Q: What does rev-vdW-DF2 give for Sb in place of one Ir atom 2.2 Å below the Ir(111) surface (remark: this method missed its lab check on pure metals)?
A: The substitutional incorporation energy (Sb source: gaseous SbH3 minus 3/2 H2, Ir sink: crystalline Ir) is -0.34 eV and the segregation energy E_seg with respect to the same type of site at a depth of 4.4 Å (negative if this site is favoured) is -0.23 eV.

Task: estimate the a collision-limit estimate on PBE0-D3(BJ) result for the gas-phase reaction BiCl2(NCO) → BiCl2 + NCO (remark: not checked against measurements).
Answer: maximum possible log10 k∞ at 200 °C, k∞ in s⁻¹ -13.2, maximum possible log10 k∞ at 300 °C, k∞ in s⁻¹ -7.7 and maximum possible log10 k∞ at 400 °C, k∞ in s⁻¹ -3.9

Q: What does ωB97M-V//r2SCAN+rVV10 give for tricarbonyl(trimethylenemethane)ruthenium adsorbed on a full inhibitor layer of (dimethylamino)trimethylsilane (bound by SiMe3(NMe2) + H* → SiC3H9* + C2H7N; 2.7 per nm²), less one molecule per cell, on non-crystalline Al2O3 with 7.2 surface OH groups per square nanometer (1.11 nm² of surface per supercell) (remark: not checked against measurements; one patch of a glass that a learned potential made; the slab has a lower form)?
A: The molecular adsorption energy (negative if bound) is -0.84 eV.

Task: estimate the DFT-PBEsol result for scandium nickel arsenide (ScNi4As2) (space group P4_2/mnm, tetragonal) (at the r2SCAN equilibrium geometry).
Answer: product of bulk resistivity and electron mean free path for current along a, with constant mean free path 24.5 ×10⁻¹⁶ Ω m², (ρ₀λ)_c, constant mean free path 10.8 ×10⁻¹⁶ Ω m² and ρλ (constant λ, from direction-averaged σ) 17.2 ×10⁻¹⁶ Ω m²

Q: What does DD-RSH-CAM give for a substitutional Sn impurity at the B site (Sn_B) in h-BN (space group P6_3/mmc, hexagonal)?
A: The nearest-neighbor Sn-N distance (charge state +1) is 1.90 Å, the displacement of Sn from the lattice site in charge state +1 is 1.09 Å, the nearest-neighbor Sn-N distance (charge state 0) is 1.96 Å, the displacement of Sn from the lattice site in charge state 0 is 0.94 Å, the nearest-neighbor Sn-N distance (charge state -1) is 2.04 Å and the displacement of Sn from the lattice site in charge state -1 is 0.82 Å.

Task: estimate the r2SCAN-D4/SMD//B3LYP-D4 with no outer waters result for ligand substitution in aqueous medium ([Ti(OH)4(H2O)2] + C6H6O3 ⇄ [Ti(C6H5O3)(OH)3(H2O)] + 2 H2O) (ligand, in any protonation state: maltolate) (remark: not checked against measurements, and ωB97M-V/SMD's mean absolute error on binding constants is 8.1 log units).
Answer: decadic logarithm of Keq at 25 °C 10.5

Task: estimate the LAK on r2SCAN geometries result for an In atom (bonded to 5 O; 2.71 Å from the defect) at interstitial H (charge +1; as a hydroxyl; nearest metals Zn at 2.4 Å, Zn at 2.4 Å, In at 2.7 Å, In at 2.8 Å and In at 2.8 Å) in a-InGaZnO (In:Ga:Zn = 2:1:3) (remark: such values missed their lab check, which had only other elements; a learned potential made the glass).
Answer: ¹¹⁵In NQCC (C_Q) 81 MHz

Q: What does DFT-r2SCAN give for cleavage along the (110) plane of zinc selenide (ZnSe) (space group F-43m, cubic) (interlayer spacing 2.00 Å at the cut, mixed Zn/Se termination on both faces)?
A: The unrelaxed separation energy at an opening displacement of 1.4 Å is 1.192 J/m^2, the unrelaxed separation energy at an opening displacement of 1.9 Å is 1.396 J/m^2, the unrelaxed separation energy at an opening displacement of 2.6 Å is 1.521 J/m^2, the unrelaxed separation energy at an opening displacement of 3.6 Å is 1.576 J/m^2 and the ideal work of separation (rigid, fully separated) is 1.592 J/m^2.

Task: estimate the DFT-r2SCAN result for an In atom (bonded to 6 O; 2.60 Å from the defect) at interstitial H (charge +1; as a hydroxyl; nearest metals Ga at 2.5 Å, Ga at 2.6 Å, In at 2.6 Å, In at 2.7 Å and In at 2.7 Å) in amorphous phase of InGaZnO4 (3 K/ps quench) (remark: such values missed their lab check, which had only other elements; a learned potential made the glass).
Answer: ¹¹⁵In NQCC (C_Q) -382 MHz and EFG asymmetry parameter η 0.46

Q: What does CCSD(T)//ωB97X-D3(BJ) give for the gas-phase dissociation SiH(NMe2) → SiH + NMe2 (remark: not checked against measurements)?
A: The bond cleavage energy at 0 K is 4.12 eV.

Q: What does DFT-r2SCAN give for ZnO (space group P63mc) (wurtzite structure, in shear on (11-22) along [-1-123], other stresses relaxed)?
A: The strain energy at 21% shear strain is 69.5 meV/atom, the strain energy at 24.5% shear strain is 90.4 meV/atom, the strain energy at 26.2% shear strain is 100.8 meV/atom and the strain energy at 28% shear strain is 111.0 meV/atom.

Q: What does harmonic transition-state theory on RPBE//rev-vdW-DF2 give for the reaction Ru(acac)2(CO)* → Ru(acac)2* + CO* on Ru(10-11) (acac: acetylacetonate) (remark: an earlier saddle may be higher; no saddle was found on the path)?
A: The base-10 logarithm of the forward reaction rate constant in s⁻¹ at 200 °C is 13.0, the base-10 logarithm of the forward reaction rate constant in s⁻¹ at 300 °C is 13.1, the base-10 logarithm of the forward reaction rate constant in s⁻¹ at 400 °C is 13.1 and the log10 of the backward rate constant in site⁻¹ s⁻¹ at 300 °C and unit coverages is 12.5.